Computed values

Within DFT (PBEsol), La₄Cd₄SiGe₃ [C2, monoclinic] is found to have a calculated energy band gap of 0.00 eV.